compound  symmetry  case  method  result
AlGa$_4$InAs$_6$  No. 25  -  r²SCAN  volume per atom 23.7 Å³ per atom
BaAu2SiS3Se  C2  C2 order with 50% unlike pairs  HSE06  calculated band-gap energy 1.88 eV
CuMo$_2$Al$_3$  No. 123  +2% (001) biaxial strain  PBEsol  near-Fermi-level density of states (DOS, window half-width ≈ 0.2 eV) 0.565 states/eV per atom; strain-induced change in total energy 8.673 meV per atom; average in-plane normal stress (+ tensile, − compressive) 4.669 GPa
C18H24N2O4  P-1  at 1 GPa  r2SCAN+D3(BJ)  calculated E$_g$^dir 1.118 eV